{"formula": "pyrochlore Y2Ge2O7", "sg": "Fd-3m", "xc": "HSE06", "calculated minimum direct energy gap [eV]": 5.39, "D_calc [g/cm3]": 5.97, "E_hull (compound itself excluded from the hull) [meV atom⁻¹]": 11}